DFT results

When a 2D slab of GeCrTe3 (both in-plane lattice constants changed by +3.2%) is calculated with HSE06, the ionization potential is 5.6 eV.